## bare tungsten(110), tetrakis(dimethylamido)hafnium adsorbed on a full inhibitor layer of 1-hexyne (bound by BuCCH → C6H9* + ½ H2; 5.4 per nm²), less one molecule per cell,, 1.48 nm² periodic slab model
r2SCAN+rVV10 results
closest Hf···H contact, Hf of the molecule to H of an inhibitor: 3.33 Å
precursor Hf height above the top non-hydrogen atom of the undisturbed layer: 3.3 Å
adsorbate net charge from Bader analysis: 0.02 e